We ran ωB97X-D3(BJ) on gaseous Ti(SH)⁻ (triplet, anion of: (sulfanyl)titanium) and found that its Ti-S internuclear distance is 2.449 angstrom.